Relaxed structures from a DFT study of a Si vacancy near the interface of SiO2 on relaxed Si0.5Ge0.5(001)

They can include metastable forms and reference structures, such as a clean host or a free molecule. Learned potentials proposed many of the starting structures, and made any amorphous part.

A periodic cell (Ge47H4O72Si88, charge -1, net moment 1 μB), relaxed in r2SCAN:
211
Lattice="11.1006 0 0 0 11.1006 0 0.0499 0.6202 30.3851" pbc="T T T"
O 10.569 5.361 0.186
O 10.941 0.399 0.351
O 5.277 9.216 0.442
O 3.467 11.047 0.408
Ge 1.709 7.314 0.54
Ge 6.62 1.173 0.574
Si 4.715 4.761 0.761
Si 6.598 6.3 0.773
Si 9.91 10.317 0.835
Si 0.841 1.55 0.958
Si 9.499 4.416 0.972
Si 5.807 8.299 1.703
Si 2.688 0.403 1.82
Si 2.839 5.699 1.919
Ge 0.098 8.588 1.931
Ge 5.71 2.97 2.019
Si 8.196 0.17 2.112
Ge 10.745 2.98 2.387
Si 8.182 5.66 2.36
Ge 4.217 7.183 3.229
Ge 4.15 1.6 3.29
Si 1.403 4.367 3.345
Si 6.954 9.69 3.281
Si 1.505 9.96 3.277
Ge 9.753 7.178 3.352
Si 7.108 4.125 3.724
Ge 9.247 1.577 3.825
Ge 5.564 11.17 4.609
Ge 11.094 0.146 4.735
Si 2.794 2.99 4.7
Ge 5.562 5.697 4.71
Si 2.863 8.584 4.683
Ge 0.025 5.728 4.765
Si 8.384 8.523 4.757
Ge 7.258 1.507 5.729
Si 9.579 4.27 5.903
Ge 1.43 1.584 6.092
Si 4.175 4.334 6.087
Ge 1.515 7.134 6.06
Ge 7.021 7.084 6.108
Si 9.776 9.835 6.149
Si 4.192 9.904 6.093
Ge 5.771 2.958 7.28
Ge 11.086 3.054 7.392
Si 8.438 5.674 7.433
Si 8.391 11.241 7.425
Si 2.83 0.169 7.458
Si 2.824 5.69 7.474
Ge 0.111 8.499 7.511
Ge 5.613 8.543 7.465
Ge 4.282 1.58 8.76
Ge 9.752 1.57 8.808
Si 1.446 4.329 8.83
Si 7.064 4.328 8.809
Ge 4.191 7.114 8.84
Si 7.028 9.91 8.838
Ge 9.742 7.097 8.861
Si 1.498 9.905 8.879
Si 2.881 2.994 10.167
Si 8.404 2.964 10.216
Ge 0.048 5.668 10.246
Ge 5.612 5.68 10.2
Si 8.372 8.543 10.216
Ge 0.066 11.272 10.242
Ge 5.629 11.267 10.236
Si 2.846 8.517 10.255
Ge 1.526 1.602 11.613
Ge 7.051 1.59 11.645
Si 4.191 4.344 11.605
Si 9.741 4.306 11.637
Ge 1.469 7.076 11.629
Ge 7.011 7.115 11.608
Si 4.221 9.888 11.616
Si 9.725 9.892 11.594
Ge 5.637 3.054 13.01
Si 2.813 5.646 13.037
Si 8.36 5.681 12.982
Ge 5.587 8.511 13.039
Ge 11.1 8.489 12.954
Si 8.408 11.247 13.02
Si 2.884 11.263 12.985
Ge 0.088 3.002 13.052
Si 1.424 9.886 14.237
Ge 4.292 1.587 14.379
Ge 9.754 1.58 14.429
Ge 9.732 7.018 14.389
Ge 4.111 7.093 14.427
Si 7.065 9.853 14.387
Si 1.48 4.325 14.526
Si 6.98 4.458 14.459
Si 2.65 8.517 15.7
Ge 0.113 11.214 15.75
Si 2.844 2.859 15.85
Si 8.355 3.04 15.756
Si 8.404 8.47 15.768
Ge 5.747 11.254 15.783
Ge 0.078 5.75 15.942
Ge 5.558 5.841 15.921
Ge 3.783 10.252 16.83
Si 2.042 0.841 16.952
Si 10.212 9.418 16.951
Si 7.167 1.583 17.13
Si 0.858 7.762 17.089
Si 4.25 4.251 17.174
Ge 9.832 4.159 17.299
Si 6.966 7.321 17.275
H 10.818 3.083 17.78
O 8.4 0.96 18.059
O 7.651 6.2 18.232
O 3.329 5.096 18.297
H 3.971 9.865 18.291
Si 5.502 2.639 18.375
O 6.378 8.434 18.354
O 9.806 9.863 18.498
O 1.867 0.734 18.621
O 1.067 7.648 18.749
O 4.384 1.515 18.827
Si 8.806 5.437 19.059
Si 8.907 11.019 19.184
O 0.906 5.147 19.412
Si 2.932 1.539 19.54
Si 2.408 4.588 19.53
O 2.306 3.009 19.555
O 9.856 6.562 19.604
O 6.093 3.213 19.775
Si 0.36 6.625 19.787
Si 6.537 9.121 19.813
O 7.56 10.367 19.81
O 9.806 0.669 20.326
O 5.085 9.645 20.347
O 8.091 4.777 20.374
Si 6.622 4.276 20.848
O 5.557 5.49 20.942
O 7.081 8.07 20.941
O 2.986 5.031 20.963
O 3.137 1.058 21.058
O 3.841 7.475 21.139
O 0.736 6.946 21.322
Si 4.146 5.951 21.57
Si 4.28 8.961 21.588
Si 10.362 11.385 21.805
O 2.969 9.778 22.037
O 9.974 9.831 21.997
O 0.86 11.492 22.054
Si 2.457 11.309 22.243
O 6.7 3.514 22.261
Si 6.82 8.088 22.546
O 5.373 8.801 22.799
O 9.606 1.18 22.915
Si 0.442 6.691 22.886
O 6.842 6.573 23.09
O 4.082 5.793 23.179
O 10.956 5.229 23.267
O 10.335 7.642 23.329
O 7.954 8.895 23.349
Si 9.558 9.029 23.327
O 2.968 0.677 23.702
O 1.791 6.954 23.741
Si 6.362 3.113 23.785
O 4.97 2.324 23.956
Si 9.078 1.868 24.279
O 7.486 2.066 24.255
O 9.783 3.29 24.429
Si 3.112 6.276 24.392
Si 10.046 4.856 24.562
Si 7.083 5.935 24.563
O 6.359 4.486 24.656
O 8.669 5.695 24.695
O 10.012 9.77 24.653
Si 3.917 1.42 24.789
O 2.733 5.001 25.296
O 3.884 7.366 25.3
O 9.393 0.993 25.592
O 6.484 6.991 25.647
O 2.993 2.424 25.652
O 4.635 11.503 25.841
O 10.867 5.148 25.915
Si 10.126 10.706 25.931
O 0.599 10.958 26.182
Si 5.111 7.551 26.35
Si 3.115 3.861 26.371
O 5.148 9.11 26.797
O 4.585 4.106 26.99
O 9.471 9.985 27.224
Si 4.437 10.536 27.15
O 2.844 10.35 27.371
Si 10.591 5.084 27.501
O 2.149 3.889 27.644
Si 1.397 11.008 27.589
O 4.885 6.638 27.665
O 9.088 5.587 27.841
O 10.777 3.555 28.05
O 1.42 1.431 28.082
Si 5.139 5.101 28.14
O 0.554 6.102 28.188
O 6.702 4.711 28.25
Si 1.133 2.961 28.477
O 4.997 11.158 28.552
Si 10.116 9.623 28.668
O 0.572 10.11 28.651
Si 7.96 5.399 28.987
O 10.147 8.053 28.992
Si 0.184 6.992 29.502
O 4.423 4.926 29.577
H 7.407 2.276 29.715
O 7.418 6.789 29.66
O 9.284 10.391 29.817
O 1.352 3.108 30.066
O 8.571 4.441 30.155
Si 5.004 11.301 30.202
H 2.78 8.917 30.359

A periodic cell (Ge47H4O72Si88), relaxed in r2SCAN:
211
Lattice="11.1006 0 0 0 11.1006 0 0.0499 0.6202 30.3851" pbc="T T T"
O 8.428 3.708 0.232
O 10.976 0.368 0.32
O 5.48 9.074 0.361
Ge 6.613 1.112 0.476
O 10.195 5.571 0.497
Ge 1.59 7.275 0.539
O 3.567 10.789 0.494
Si 4.41 4.747 0.643
Si 9.911 10.307 0.781
Si 0.978 1.435 0.9
Si 6.339 6.118 1
Si 9.545 4.312 1.31
Si 2.739 0.265 1.819
Ge 5.485 2.899 1.75
Si 5.807 8.261 1.765
Ge 0.048 8.585 1.922
Si 8.194 0.174 2.038
Si 2.739 5.749 1.959
Ge 10.983 2.863 2.394
Si 6.621 4.716 2.893
Ge 4.059 7.338 3.209
Ge 4.139 1.576 3.256
Si 6.984 9.714 3.27
Si 1.441 9.956 3.283
Si 1.445 4.4 3.412
Si 8.799 4.995 3.454
Ge 9.806 7.202 3.45
Ge 9.287 1.544 3.734
Ge 5.638 0.145 4.584
Ge 5.42 5.864 4.612
Ge 11.082 0.156 4.709
Si 2.844 3.005 4.692
Si 2.848 8.73 4.703
Ge 0.282 5.952 4.821
Si 8.402 8.576 4.767
Ge 7.321 1.576 5.72
Si 9.724 4.567 5.783
Ge 1.447 1.596 6.037
Si 4.224 4.371 6.044
Ge 6.97 7.147 6.031
Si 4.234 10.015 6.075
Ge 1.688 7.276 6.179
Si 9.798 9.869 6.155
Ge 5.811 3.014 7.247
Ge 11.067 3.074 7.268
Si 2.845 0.228 7.445
Si 8.415 0.191 7.4
Si 8.39 5.755 7.358
Ge 5.605 8.596 7.435
Si 2.918 5.725 7.492
Ge 0.136 8.561 7.532
Ge 4.297 1.643 8.728
Si 1.428 4.379 8.746
Ge 9.765 1.63 8.771
Si 7.095 4.373 8.777
Ge 9.75 7.126 8.817
Si 7.034 9.959 8.797
Ge 4.243 7.163 8.859
Si 1.528 9.965 8.881
Si 2.867 3.043 10.113
Ge 0.092 0.241 10.218
Ge 5.639 0.214 10.202
Si 8.43 3.016 10.19
Ge 0.056 5.702 10.206
Ge 5.664 5.729 10.194
Si 2.869 8.562 10.245
Si 8.383 8.582 10.17
Si 9.747 9.934 11.546
Ge 7.069 1.634 11.608
Ge 1.55 1.653 11.599
Si 9.765 4.346 11.617
Si 4.197 4.392 11.555
Ge 1.482 7.114 11.596
Ge 7.048 7.164 11.601
Si 4.245 9.933 11.598
Ge 11.116 8.53 12.918
Ge 0.109 3.045 13.037
Ge 5.641 3.092 12.965
Si 2.83 5.686 13.005
Si 8.394 5.725 12.967
Ge 5.608 8.553 13.023
Si 2.904 11.301 12.968
Si 8.427 11.283 12.978
Si 1.442 9.912 14.214
Ge 4.315 1.625 14.353
Ge 9.775 1.606 14.398
Si 6.994 4.492 14.42
Ge 4.128 7.127 14.406
Ge 9.765 7.059 14.373
Si 7.095 9.893 14.361
Si 1.505 4.367 14.506
Si 8.371 3.07 15.718
Si 2.663 8.541 15.688
Si 8.433 8.509 15.744
Ge 0.129 11.238 15.726
Si 2.863 2.892 15.821
Ge 5.775 11.293 15.753
Ge 0.106 5.79 15.929
Ge 5.58 5.868 15.893
Ge 3.811 10.282 16.792
Si 2.064 0.866 16.917
Si 10.237 9.446 16.946
Si 7.195 1.617 17.109
Si 4.273 4.274 17.146
Si 0.881 7.786 17.112
Si 6.992 7.354 17.243
Ge 9.851 4.187 17.262
H 10.836 3.103 17.724
O 8.428 0.993 18.035
O 7.69 6.239 18.195
Si 5.516 2.656 18.346
O 3.36 5.116 18.274
O 6.398 8.464 18.315
H 4.004 9.899 18.252
O 9.822 9.897 18.485
O 1.89 0.74 18.582
O 4.409 1.514 18.775
O 1.08 7.653 18.772
Si 8.824 5.454 19.031
Si 8.921 11.053 19.17
O 0.935 5.141 19.375
Si 2.962 1.539 19.503
O 2.344 3.01 19.506
Si 2.44 4.589 19.502
O 9.883 6.554 19.605
O 6.069 3.238 19.755
Si 0.385 6.603 19.801
Si 6.554 9.144 19.781
O 7.566 10.4 19.777
O 9.813 0.698 20.317
O 8.093 4.78 20.325
O 5.097 9.649 20.317
Si 6.631 4.287 20.825
O 3.015 5.014 20.941
O 7.109 8.088 20.897
O 3.171 1.056 21.018
O 5.576 5.506 20.951
O 3.837 7.475 21.09
O 0.757 6.843 21.353
Si 4.15 5.96 21.552
Si 4.291 8.954 21.55
Si 10.39 11.404 21.787
O 2.986 9.778 22.004
O 10.009 9.845 21.967
O 0.89 11.51 22.015
O 6.741 3.504 22.224
Si 2.485 11.312 22.206
Si 6.848 8.093 22.503
O 5.384 8.769 22.76
O 9.651 1.196 22.913
Si 0.459 6.684 22.934
O 6.918 6.576 23.04
O 4.069 5.831 23.163
O 10.289 7.604 23.253
O 7.963 8.934 23.303
Si 9.571 9.024 23.278
O 11.061 5.239 23.474
O 2.996 0.676 23.668
Si 6.399 3.115 23.749
O 1.808 7.043 23.766
O 5.045 2.262 23.909
Si 9.143 1.866 24.293
O 7.567 2.146 24.263
Si 3.116 6.308 24.391
O 9.927 3.237 24.53
Si 7.106 5.917 24.508
O 6.317 4.501 24.598
O 10.071 9.719 24.614
Si 3.957 1.409 24.747
Si 10.081 4.819 24.698
O 8.671 5.603 24.686
O 2.697 5.026 25.276
O 3.925 7.334 25.338
O 9.385 0.923 25.575
O 3.061 2.452 25.587
O 6.543 6.994 25.585
O 4.631 11.492 25.83
Si 10.145 10.65 25.897
O 10.705 5.127 26.157
O 0.613 10.925 26.169
Si 3.108 3.876 26.33
Si 5.196 7.543 26.325
O 5.235 9.106 26.74
O 4.56 4.173 26.993
Si 4.456 10.485 27.105
O 9.484 9.911 27.177
O 2.869 10.22 27.317
O 2.078 3.82 27.555
Si 1.435 10.901 27.559
Si 10.441 4.858 27.723
O 5.062 6.669 27.68
O 1.547 1.31 28.091
O 10.746 3.299 28.107
Si 5.047 5.135 28.199
O 8.931 5.263 28.171
Si 1.175 2.835 28.445
O 4.988 11.078 28.534
O 0.363 5.8 28.558
Si 10.119 9.55 28.619
O 0.587 10.004 28.609
O 6.504 4.615 28.699
O 10.08 7.975 28.936
Si 7.852 5.211 29.378
O 4.025 5.08 29.457
H 7.397 2.187 29.605
Si 11.069 6.906 29.675
O 9.315 10.358 29.767
O 1.466 3.019 30.028
O 7.435 6.626 30.082
Si 5.073 11.149 30.174
H 2.668 8.803 30.26

A periodic cell (Ge47H4O72Si88), relaxed in r2SCAN:
211
Lattice="11.1006 0 0 0 11.1006 0 0.0499 0.6202 30.3851" pbc="T T T"
O 10.649 5.341 0.194
O 10.96 0.409 0.34
O 3.495 11.061 0.395
Ge 1.778 7.295 0.514
O 5.296 9.227 0.454
Ge 6.64 1.188 0.575
Si 4.8 4.736 0.821
Si 6.641 6.307 0.795
Si 9.946 10.305 0.794
Si 0.864 1.554 0.944
Si 9.552 4.421 0.968
Si 5.831 8.305 1.704
Si 2.73 0.428 1.804
Si 2.875 5.671 1.917
Ge 0.169 8.605 1.878
Si 8.211 0.128 2.066
Ge 5.856 2.974 2.136
Ge 10.76 2.964 2.386
Si 8.264 5.702 2.36
Ge 4.263 7.14 3.225
Si 1.559 9.958 3.247
Ge 4.188 1.627 3.295
Si 1.411 4.36 3.335
Ge 9.798 7.256 3.308
Si 6.962 9.694 3.281
Ge 9.265 1.499 3.756
Si 7.379 4.22 3.91
Ge 5.553 11.16 4.604
Ge 0.019 0.112 4.708
Si 2.801 3.002 4.696
Ge 0.033 5.777 4.7
Si 2.881 8.557 4.668
Ge 5.622 5.699 4.763
Si 8.397 8.542 4.75
Ge 7.221 1.48 5.744
Si 9.461 4.438 5.818
Ge 1.399 1.602 6.054
Si 4.177 4.337 6.087
Ge 1.505 7.146 6.06
Ge 6.991 7.169 6.133
Si 9.775 9.849 6.144
Si 4.157 9.919 6.09
Ge 5.736 2.948 7.296
Ge 10.959 3.038 7.288
Si 2.785 0.19 7.447
Si 8.372 11.236 7.426
Si 2.804 5.692 7.462
Si 8.363 5.743 7.459
Ge 0.095 8.511 7.509
Ge 5.558 8.583 7.487
Ge 4.239 1.579 8.763
Ge 9.705 1.58 8.802
Si 1.357 4.339 8.755
Si 7.026 4.333 8.81
Ge 4.156 7.119 8.843
Si 6.99 9.927 8.845
Ge 9.733 7.116 8.87
Si 1.474 9.918 8.876
Si 2.804 3 10.125
Si 8.371 2.977 10.218
Ge 0.021 5.671 10.241
Ge 5.575 5.687 10.201
Si 8.338 8.549 10.211
Ge 0.038 11.285 10.233
Ge 5.595 11.282 10.245
Si 2.817 8.527 10.255
Ge 1.492 1.611 11.609
Ge 7.017 1.606 11.648
Si 9.714 4.313 11.635
Si 4.131 4.35 11.577
Ge 1.44 7.086 11.626
Ge 6.979 7.119 11.608
Si 4.194 9.893 11.618
Si 9.692 9.903 11.584
Ge 11.067 8.499 12.947
Ge 5.587 3.066 12.995
Si 2.782 5.654 13.033
Si 8.333 5.689 12.979
Ge 5.558 8.515 13.042
Si 2.855 11.271 12.982
Si 8.377 11.255 13.014
Ge 0.058 3.009 13.052
Si 1.396 9.891 14.231
Ge 4.262 1.593 14.378
Ge 9.727 1.581 14.426
Si 6.944 4.465 14.449
Ge 9.703 7.026 14.386
Ge 4.086 7.094 14.428
Si 7.039 9.86 14.385
Si 1.454 4.332 14.523
Si 8.326 3.045 15.746
Si 2.625 8.523 15.695
Ge 0.089 11.219 15.748
Si 2.818 2.866 15.848
Si 8.38 8.479 15.767
Ge 5.724 11.264 15.78
Ge 0.053 5.758 15.935
Ge 5.537 5.847 15.923
Ge 3.761 10.256 16.826
Si 2.019 0.848 16.953
Si 10.191 9.422 16.95
Si 7.152 1.587 17.134
Si 0.835 7.765 17.09
Si 4.233 4.25 17.172
Ge 9.812 4.161 17.287
Si 6.95 7.327 17.282
H 10.803 3.08 17.743
O 8.39 0.963 18.052
O 7.648 6.201 18.219
O 3.322 5.099 18.294
H 3.957 9.863 18.283
Si 5.482 2.635 18.378
O 6.368 8.433 18.365
O 9.788 9.866 18.494
O 1.848 0.74 18.618
O 1.048 7.644 18.745
O 4.368 1.502 18.814
Si 8.795 5.433 19.056
Si 8.895 11.025 19.187
O 0.902 5.142 19.405
Si 2.921 1.535 19.542
Si 2.407 4.589 19.532
O 2.311 3.01 19.554
O 9.849 6.55 19.607
O 6.056 3.218 19.777
Si 0.353 6.615 19.79
Si 6.529 9.125 19.826
O 7.546 10.376 19.807
O 9.797 0.67 20.326
O 8.077 4.761 20.358
O 5.076 9.648 20.355
Si 6.61 4.27 20.849
O 2.988 5.035 20.962
O 5.56 5.495 20.956
O 7.081 8.081 20.955
O 3.13 1.049 21.056
O 3.842 7.479 21.148
O 0.74 6.928 21.324
Si 4.145 5.954 21.576
Si 4.278 8.964 21.601
Si 10.357 11.379 21.804
O 2.963 9.775 22.049
O 9.977 9.82 21.985
O 0.854 11.493 22.055
Si 2.45 11.306 22.248
O 6.701 3.5 22.257
Si 6.823 8.1 22.563
O 5.374 8.81 22.811
O 9.598 1.167 22.918
Si 0.435 6.664 22.887
O 6.846 6.587 23.111
O 4.082 5.796 23.184
O 10.936 5.201 23.252
O 10.321 7.616 23.314
Si 9.57 9.017 23.317
O 7.964 8.906 23.363
O 2.96 0.676 23.708
Si 6.36 3.105 23.782
O 1.776 6.91 23.764
O 4.978 2.297 23.951
Si 9.083 1.851 24.29
O 7.498 2.083 24.269
Si 3.112 6.252 24.405
O 9.823 3.254 24.472
O 6.325 4.481 24.646
Si 10.046 4.831 24.561
Si 7.073 5.918 24.571
O 10.072 9.748 24.635
O 8.655 5.644 24.704
Si 3.933 1.393 24.79
O 2.777 4.96 25.305
O 3.875 7.338 25.331
O 9.375 0.947 25.592
O 3.036 2.387 25.693
O 6.479 6.957 25.678
O 4.661 11.46 25.823
O 10.881 5.168 25.899
Si 10.148 10.68 25.916
O 0.612 10.974 26.187
Si 3.158 3.833 26.391
Si 5.105 7.517 26.378
O 5.147 9.075 26.832
O 4.62 4.068 27.037
Si 4.457 10.517 27.146
O 9.506 9.927 27.202
O 2.863 10.362 27.383
Si 10.625 5.096 27.484
Si 1.413 11.012 27.59
O 2.182 3.884 27.658
O 4.882 6.605 27.704
O 9.136 5.618 27.856
O 10.8 3.567 28.038
O 1.427 1.428 28.109
O 6.757 4.722 28.244
Si 5.183 5.073 28.17
O 0.6 6.104 28.173
Si 1.149 2.965 28.474
O 5.029 11.151 28.547
O 0.598 10.097 28.648
Si 10.147 9.598 28.65
Si 8.004 5.412 28.989
O 10.185 8.039 29.026
Si 0.236 6.977 29.493
O 4.54 4.864 29.646
H 7.428 2.32 29.729
O 7.455 6.79 29.689
O 9.309 10.385 29.788
O 1.359 3.128 30.068
O 8.612 4.455 30.165
Si 5.029 11.305 30.188
H 2.858 8.896 30.35

A periodic cell (Ge47H4O72Si88, charge +1, net moment 1 μB), relaxed in r2SCAN:
211
Lattice="11.1006 0 0 0 11.1006 0 0.0499 0.6202 30.3851" pbc="T T T"
O 10.486 5.418 0.242
O 10.943 0.359 0.338
O 5.338 9.108 0.414
O 3.501 10.917 0.435
Ge 6.609 1.094 0.519
Ge 1.686 7.278 0.509
Si 4.681 4.73 0.756
Si 9.916 10.268 0.792
Si 0.881 1.49 0.901
Si 6.626 6.196 0.866
Si 9.513 4.353 0.984
Si 5.848 8.254 1.724
Si 2.678 0.301 1.796
Ge 5.606 2.851 1.939
Si 2.823 5.686 1.914
Ge 0.069 8.522 1.919
Si 8.2 0.139 2.061
Ge 10.84 2.956 2.34
Si 8.186 5.473 2.48
Ge 4.218 7.148 3.218
Ge 4.077 1.544 3.274
Si 1.428 4.352 3.35
Si 6.959 9.7 3.28
Si 1.495 9.885 3.254
Ge 9.71 7.126 3.36
Ge 9.36 1.53 3.681
Si 6.912 3.931 3.707
Ge 5.582 0.121 4.587
Ge 0.036 0.11 4.728
Si 2.795 2.98 4.712
Ge 0.084 5.766 4.739
Si 2.898 8.584 4.695
Ge 5.524 5.663 4.754
Si 8.37 8.516 4.752
Ge 7.192 1.76 5.606
Ge 1.445 1.564 6.092
Si 4.12 4.342 6.128
Si 9.809 4.423 6.147
Ge 7.005 7.082 6.099
Ge 1.52 7.189 6.083
Si 4.224 9.935 6.092
Si 9.736 9.876 6.118
Si 8.39 0.268 7.356
Ge 5.686 2.995 7.369
Si 2.838 0.166 7.471
Ge 0.067 3 7.492
Si 2.805 5.737 7.511
Si 8.384 5.711 7.495
Ge 0.074 8.549 7.52
Ge 5.616 8.557 7.468
Ge 4.246 1.577 8.81
Ge 9.735 1.585 8.846
Si 7.025 9.989 8.786
Si 7.036 4.336 8.856
Si 1.466 4.372 8.884
Ge 4.194 7.145 8.861
Ge 9.742 7.131 8.885
Si 1.489 9.921 8.888
Si 2.875 3.015 10.216
Ge 5.6 5.714 10.238
Si 8.362 8.602 10.199
Si 8.394 2.984 10.253
Ge 0.034 5.693 10.28
Si 2.835 8.535 10.274
Ge 0.065 11.281 10.269
Ge 5.626 11.279 10.254
Ge 1.508 1.627 11.643
Si 4.191 4.367 11.638
Ge 7.006 7.166 11.611
Si 4.213 9.904 11.63
Si 9.721 9.907 11.611
Ge 7.042 1.604 11.668
Si 9.73 4.329 11.664
Ge 1.467 7.098 11.653
Ge 5.634 3.071 13.035
Si 8.351 5.719 12.99
Ge 11.093 8.504 12.976
Si 2.879 11.284 12.999
Si 8.404 11.263 13.037
Ge 0.076 3.025 13.082
Si 2.806 5.664 13.062
Ge 5.574 8.532 13.059
Si 1.421 9.905 14.248
Ge 4.285 1.602 14.396
Ge 9.746 1.594 14.45
Ge 9.729 7.03 14.407
Ge 4.108 7.108 14.448
Si 7.06 9.868 14.399
Si 1.477 4.343 14.549
Si 6.977 4.486 14.471
Si 2.647 8.535 15.71
Si 8.353 3.065 15.768
Si 8.399 8.484 15.774
Ge 0.108 11.228 15.761
Ge 5.742 11.27 15.791
Si 2.842 2.873 15.865
Ge 5.554 5.854 15.938
Ge 0.072 5.762 15.961
Ge 3.782 10.266 16.84
Si 2.039 0.854 16.962
Si 10.207 9.429 16.957
Si 7.164 1.598 17.137
Si 0.856 7.776 17.1
Si 4.25 4.262 17.192
Ge 9.835 4.168 17.319
Si 6.967 7.334 17.285
H 10.827 3.086 17.767
O 8.404 0.963 18.04
O 7.661 6.207 18.222
O 3.325 5.111 18.298
O 6.377 8.448 18.349
H 3.978 9.875 18.297
Si 5.5 2.642 18.391
O 9.795 9.868 18.496
O 1.862 0.738 18.622
O 4.376 1.52 18.822
O 1.067 7.662 18.75
Si 8.808 5.455 19.074
Si 8.901 11.03 19.184
O 0.904 5.161 19.404
Si 2.926 1.546 19.547
O 2.302 3.016 19.535
Si 2.403 4.596 19.533
O 9.86 6.58 19.605
O 6.109 3.206 19.78
Si 0.364 6.637 19.795
Si 6.534 9.133 19.815
O 7.548 10.385 19.799
O 9.807 0.68 20.313
O 5.078 9.647 20.342
O 8.093 4.787 20.376
Si 6.628 4.275 20.856
O 5.556 5.481 20.937
O 7.084 8.076 20.931
O 2.985 5.025 20.966
O 3.131 1.064 21.059
O 3.842 7.47 21.125
O 0.752 6.951 21.325
Si 4.147 5.948 21.566
Si 4.276 8.955 21.582
Si 10.36 11.379 21.791
O 2.964 9.772 22.026
O 9.966 9.822 21.962
O 0.856 11.484 22.049
Si 2.452 11.301 22.238
O 6.716 3.507 22.263
Si 6.821 8.084 22.538
O 5.371 8.789 22.792
O 9.595 1.163 22.903
Si 0.457 6.702 22.891
O 6.852 6.566 23.077
O 4.089 5.796 23.175
O 10.989 5.234 23.279
O 10.337 7.641 23.319
O 7.955 8.891 23.342
Si 9.558 9.027 23.3
O 2.969 0.664 23.698
O 1.805 6.973 23.748
Si 6.373 3.101 23.785
O 4.98 2.311 23.95
Si 9.086 1.863 24.264
O 7.494 2.057 24.265
O 9.796 3.283 24.395
Si 3.119 6.274 24.387
Si 7.099 5.921 24.544
Si 10.059 4.846 24.551
O 10.026 9.784 24.614
O 6.368 4.476 24.654
O 8.685 5.686 24.685
Si 3.925 1.405 24.774
O 2.732 4.991 25.281
O 3.899 7.338 25.319
O 9.425 1.004 25.586
O 3.01 2.409 25.647
O 6.51 6.97 25.642
O 4.636 11.486 25.835
O 10.856 5.111 25.93
Si 10.142 10.706 25.895
O 0.619 10.934 26.165
Si 3.121 3.852 26.347
Si 5.143 7.53 26.34
O 5.186 9.09 26.78
O 4.582 4.111 26.993
Si 4.448 10.497 27.119
O 9.479 9.977 27.187
O 2.86 10.288 27.363
Si 10.579 5.006 27.506
O 2.146 3.866 27.619
Si 1.419 10.961 27.564
O 4.94 6.639 27.682
O 9.079 5.507 27.88
O 10.779 3.473 28.046
O 1.47 1.378 28.083
Si 5.135 5.096 28.141
O 0.532 6.004 28.243
O 6.68 4.658 28.332
Si 1.156 2.909 28.438
O 5.003 11.097 28.545
Si 10.122 9.595 28.615
O 0.579 10.076 28.635
O 10.142 8.022 28.937
Si 7.968 5.315 29.032
Si 0.14 6.955 29.491
O 4.389 4.942 29.578
H 7.37 2.249 29.671
O 7.471 6.691 29.78
O 9.29 10.342 29.789
O 1.387 3.063 30.036
O 8.596 4.342 30.191
Si 5.021 11.19 30.178
H 2.762 8.895 30.368
